Computed values

compound; space group; method; result
Ni5PdPt6; Immm; r2SCAN meta-GGA; "principal component of the electric field gradient at the palladium site -1.16 ×10²¹ V/m²; asymmetry parameter η of the Pd EFG tensor 0.62; magnitude of e²qQ/h at the Pd site 18.5 MHz; highest Pd NQR frequency 5.21 MHz"
Mg3Au2In; P4/mmm; r2SCAN meta-GGA; "principal component of the electric field gradient at the gold site 2.53 ×10²¹ V/m²; asymmetry parameter η of the Au EFG tensor 0.00; magnitude of e²qQ/h at the Au site 33.4 MHz; highest Au NQR frequency 16.7 MHz"
Cr2Fe3Rh4; C2/m; r2SCAN + spin-orbit coupling; "magnetic anisotropy constant K 0.17 MJ/m³; magnetic anisotropy energy (MAE) 0.026 meV per magnetic atom; μ₀H_a 1.0 T; dimensionless magnetic hardness (κ) 1.08; upper limit of the energy product 36 kJ/m³"
Cs3Fe2Cl9; P-3m1; r2SCAN + spin-orbit coupling; "m_L(Fe) with spins along the c direction 0.033 μ_B; m_orb(Fe) for M ∥ a 0.031 μ_B"